DFT results

Sn2Pb6Se6TeS (Imm2) by PET-OMat-S (machine-learned potential) => average volume per atom 30 Å³ per atom
CrMn3Mo4 (No. 123) by PBEsol => average volume per atom 13 Å³ per atom
PdSnZr (No. 62) by PBEsol => mass density 9.112 g/cc, mean nearest-neighbor separation 2.752 Å, lattice parameter along the a axis 6.488 Å, b-axis length 4.523 Å, lattice constant c 7.859 Å, average nearest-neighbor distance at the 10-coordinate Pd site 2.930 Å [measured: PdSnZr (AgAsMg type, F-43m): density = 8.32 g/cm³ (powder, X-ray density)]
ordered SrSe0.25Te0.75 (No. 65), cell parameters taken from Ca4SeTe3 by SCAN+rVV10 => theoretical direct band gap 1.634 eV
I4Li2Mg (No. 65) by HSE06 => average volume per atom 31 Å³ per atom
Cu7Ag2 (P-31m), +4.5% shear strain between [0001] and [1-100] by EAM (force field) => total energy per atom referenced to zero strain 3.371 meV atom⁻¹, shear stress component 1.813 GPa
Rb2InBiBr6 (Fm-3m) by LAK => threshold energy for strong absorption (10 per micrometer) 1.995 eV, R(589 nm) 23.98 %, n at 589 nm 2.755, extinction coefficient κ (λ = 589 nm) 0.631, n at 193 nm 1.520, extinction coefficient κ (λ = 193 nm) 0.571
FeAu2In2 (P-3m1) by PET-OMat-S (machine-learned potential) => E_f 0.0 eV per atom